monoclinic HfO2, substitutional S on the O site neighboring substitutional Sr on the Hf site, charge -1, spin 1/2, on the O site with 3 Hf at a mean 2.08 Å, about C1 symmetry, nucleus: O with 3 Hf at 2.07 to 2.20 Å and 1 Sr at 2.42 Å, 3.02 Å from the atom with the most spin | DFT-HSE06 (remark: this charge is never the stable one) | p contribution to the site's PAW-sphere spin magnetisation 0.019 electrons
α-cristobalite SiO2(101) surface with a single-silanol density of 4.9 nm⁻², reaction O-La(iPrCp)2* + O3 → O-La(iPrCp)(iPrCpO3)* (oxidant's insertion; following O-H* + La(iPrCp)3 → O-La(iPrCp)2* + iPrCpH; the grafted La is bonded to two O and two OH of the surface), 1.63 nm² slab cell | r2SCAN+rVV10 (remark: not checked against measurements; a barrierless path may exist; a higher saddle may lie on the way; an electron probably moves on adsorption; one determinant describes ozone poorly; the reference surface relaxed to a lower form; the surface has already gained unpaired spins) | energy barrier measured from the adsorbed state 0.89 eV
AlMe2(OiPr) adsorbed on Si(111), with one CH3 on each top Si atom, undissociated, 0.87 molecules/nm² | rev-vdW-DF2//r2SCAN+rVV10 (remark: not checked against measurements; counts from the monomer, though the vapour can be largely dimers) | adsorption energy E_ads (negative = exothermic) -0.46 eV
tetragonal SrTiO3, substitutional Mn on the Ti site, charge -1, spin 2, about C1 symmetry, nucleus: Ti with 6 O at 1.80 to 2.05 Å, 3.89 Å from the atom with the most spin | r2SCAN on HSE06 geometries (remark: not checked against measurements; some of the distortion may be the host's own) | e²qQ/h of ⁴⁷Ti -20.8 MHz
the reaction AlCpI2* → AlCpI* + I* on Al/Cu-terminated θ-CuAl2(101) | harmonic transition-state theory on r2SCAN+rVV10//rev-vdW-DF2 (remark: the same calculation in rev-vdW-DF2 missed its lab check on barriers) | log10(kf/s⁻¹) at 200 °C 12.5 | log10(kf/s⁻¹) at 300 °C 12.6 | log10(kf/s⁻¹) at 400 °C 12.6 | base-10 logarithm of the reactive sticking coefficient at 300 °C 0.0
diffusion of the pair of substitutional S and a vacancy on Ni sites along the coincidence interface of NiAl(110) with Ta-terminated WC-type TaN(0001), 13:20 lattice match, 16.1° rotation, strains of 1.5% and -0.6% in TaN | DFT-PBEsol (remark: the same calculation in r2SCAN missed its lab check; an idealized interface; a path might leave an antisite behind; a lower path may exist) | ΔEm ([001]) 3.75 eV | ΔEm ([1-10]) 3.75 eV | lowest-direction migration energy relative to bulk 1.06 eV | migration barrier in the easiest direction minus the bulk's, plus the segregation energy -1.36 eV
anatase TiO2:Bi,H (1 Bi replacing Ti, 1 interstitial H, 16-formula-unit cell), most favorable arrangement found, cell and ions relaxed, space group Pm, axes referred to ideal anatase, a ≤ b | r2SCAN+rVV10 (remark: this method missed its lab check) | wavenumber of the soft transverse optical phonon polarised along a 252 cm^-1 | wavenumber of the soft transverse optical phonon polarised along b 242 cm^-1 | ω_soft (E ∥ c) 309 cm^-1 | soft-mode fraction of the ionic dielectric constant along a 0.13 | soft-mode fraction of the ionic dielectric tensor component ε_ion,bb 0.26 | proportion of the ionic dielectric response along c arising from the soft phonon 0.10
SnF3(C2H4) + F channel of gas-phase SnF4(C2H4) dissociation | CCSD(T)//ωB97X-D3(BJ) (remark: not checked against measurements) | ΔE_diss(0 K) 4.65 eV
reaction cyclo[C(CH3)CH(Si)CHCHCH]* → (MeCp)* + Si* on Sc/Si-terminated ScSi(010) (axes c < a < b) | optB88-vdW//rev-vdW-DF2 (remark: the same calculation in rev-vdW-DF2 missed its lab check; no saddle, as the path falls straight to the products) | proposed-path barrier height above the adsorbed initial state 0.09 eV
the aqueous cleavage of the Si-Si bond of SiH(SiH3)2-SiH3 (a cluster model of silicon) by HF, no further explicit waters, etchant at 1 mol/L, direct path with no adduct | PBE0-D3(BJ)/SMD//B3LYP-D4 (remark: this method missed its lab check) | ΔGRC relative to isolated reactants (T = 25 °C) 16.5 kJ/mol | G_rel(TS) referenced to separated reactants, Si-F bond making, Si-Si bond breaking plus H transfer, 25 °C 190.3 kJ/mol | ΔGPC relative to isolated reactants (T = 25 °C) -44.3 kJ/mol
gallium zinc oxide (amorphous, 2 Ga per 1 Zn), O atom (bonded to 2 Ga and 1 Zn; 2.71 Å from the defect) at an O vacancy holding one H (charge -1; as H on metal; the missing O was bonded to 2 Ga and 1 Zn; nearest metals Ga at 1.8 Å, Ga at 1.9 Å, Ga at 3.1 Å, Ga at 3.1 Å and Zn at 3.3 Å) | LAK on r2SCAN geometries (remark: such values missed their lab check; a learned potential made the glass; metals trap two of the electrons) | ¹⁷O C_Q 5.62 MHz
aqueous [Bi(C5H7O2)(OH)(H2O)2]⁺, roughly square pyramidal, singlet, ligand bound by 2 carbonyl O; ligand, in any protonation state: acetylacetonate | ωB97M-V/SMD//B3LYP-D4 with no outer waters | lowest Wiberg bond order from Bi to the ligand's carbonyl O 0.40 | highest Wiberg bond order from Bi to the ligand's carbonyl O 0.42 | Wiberg index W_Bi–OH 0.71 | lowest Bi–O(H2O) WBI 0.19 | maximum Bi–OH₂ Wiberg bond index 0.20
cubic ordered AlSb0.125As0.875 (space group F-43m, cubic), substitutional B on the Sb site, chemically ordered alloy | DFT-HSE06 (remark: may be too deep) | zero-phonon energy for electron capture at a centre of charge -1 1.06 eV
amorphous Si3N4 with 4.3 NH2 and 4.3 NH per nm², N atom (in a molecule with no bond to the surface; bonded to 2 H and C; accepting an H bond from N, donating 2 H bonds to N) of intact adsorbed aniline, coverage 0.86 per nm² | r2SCAN+rVV10 (remark: one small patch, and a learned potential made the glass; the surface is metastable, as it has a lower form) | bond length d(N-H) 1.02 angstrom | bond length d(N-C) 1.39 angstrom | H···acceptor distance of the hydrogen bond accepted from N 2.17 angstrom | shortest donated H-bond distance d(H···N) 2.06 angstrom | height relative to the topmost heavy atom of the surface before adsorption 0.5 angstrom
Gd- and F-doped o-Hf0.5Zr0.5O2 (Pca2₁), Gd on 12.5% of cation sites and F on 6.25% of anion sites, zero stress, one Hf14Zr14Gd4O60F4 special quasirandom structure (SQS) | r2SCAN+rVV10 (remark: not checked against measurements) | orientationally averaged ε∞ 4.69
trigonal V2N (space group P-31m, trigonal), Re interstitial | PBEsol on r2SCAN geometries (remark: not checked against measurements) | dissolution energy of Re, referenced to bulk Re 6.19 eV
bilayer of a-SiO2 on top of a-InGaZnO4, O atom (bonded to 1 Ga at 1.85 Å, 1 Zn at 1.92 Å and 1 In at 2.12 Å; 2.8 Å from the defect's centre; 4.1 Å into the amorphous InGaZnO4 from the interface) at an O vacancy (charge +2; 2.2 Å into the amorphous InGaZnO4 from the interface) in a stack | r2SCAN ΔSCF on HSE06 geometries (remark: atoms' shifts narrowly missed their lab check; one small model of the interface; includes a wider rearrangement of the stack; an unsure alignment; the defect has rebonded away from its first site) | ΔBE (O 1s, same atom, with defect minus without) -0.27 eV
process Br2 + GeH2(GeH3)2 → GeH3Br + GeH2Br(GeH3) in the aqueous phase, in pure water, 1 M undissociated molecules, continuum solvation only | ωB97M-V/SMD//B3LYP-D4 (remark: checked against only a few measurements) | ΔG_rxn at 25 °C -241.0 kJ/mol | electronic energy of reaction -239.8 kJ/mol
surface-bound Rh(c-CH2CH2CHCHCH2CHCHCH) on Rh (100) | rev-vdW-DF2 (remark: this method missed its lab check) | E_form (ref. Rh(s), CH4(g), H2(g)) 6.85 eV
tetragonal KNbO3(001) thin film (space group P4mm) with vanadium (001) top and bottom electrodes shorted together, 16 cation planes thick, ending in NbO2 below and KO above, bcc V strained to fit the film, abrupt single-domain model, polarized away from the top interface, at the interface that the polarization points away from | r2SCAN+rVV10 (remark: not checked against measurements; the electrode is strained by up to 5.8%) | area-normalised count of contacts from film oxygen to electrode vanadium 6.3 per nm² | shortest O(film)–V(electrode) distance 1.75 angstrom | mean contact distance between the film's oxygen and the electrode's vanadium atoms 1.75 angstrom | area-normalised count of contacts from film potassium to electrode vanadium 31.7 per nm² | shortest K(film)–V(electrode) distance 2.76 angstrom | mean contact distance between the film's potassium and the electrode's vanadium atoms 3.41 angstrom
2H-WSe2 (space group P63/mmc, hexagonal), W vacancy defect neighboring a H interstitial, 2H polytype, at the measured lattice, charge -2, Cs but nearly C2v symmetry, local vibrational mode: the highest of 3 | RPBE | harm. freq. 1230 cm^-1
Al(C2H5)3 on Al/Ir-terminated IrAl(110) with 3.9 preadsorbed C2H5 per nm², simulation cell of 1.02 nm² in the surface plane | rev-vdW-DF2 (remark: an adsorbed state may be short-lived; it may split as it lands) | shortest adsorbate-to-substrate Al–Ir bond distance 2.70 angstrom | maximum Al-C bond length within the adsorbate 2.05 angstrom | r_max(C–C), adsorbate-internal bonds 1.54 angstrom | intra-adsorbate C–H bond length 1.16 angstrom
zinc-blende GaAs (space group F-43m, cubic), substitutional Ta on the Ga site, charge 0, spin 1, about Td symmetry, nucleus: As with 3 Ga at 2.46 Å and 1 Ta at 2.52 Å, 2.52 Å from the atom with the most spin, mean of 4 alike | DFT-HSE06 (remark: the isotropic part lacks core polarization; in a test radical the isotropic part was over 25% off the all-electron value) | Fermi contact hyperfine constant of ⁷⁵As -48.7 MHz | axial component T of the As-75 hyperfine tensor (A∥ = a_iso + 2T) -2.75 MHz
cubic ordered Ga0.75Al0.25P (space group P-43m, cubic), substitutional B on the Ga site, ordered alloy, under the most favorable growth conditions for the defect, Δμ_B = -0.26 eV and Δμ_Ga = -0.35 eV relative to the elemental phases | r2SCAN with HSE06 band edges (remark: not checked against measurements) | E_form at the VBM (q = 0) 1.31 eV | defect formation energy at mid-gap 1.31 eV